First-principles data

Sc-Rh-Zn compound ScRhZn (Cmcm)
functional: DFT-r2SCAN
wavelength of the dip in R(λ): 460 nm
reflectance R(λ_dip): 42 %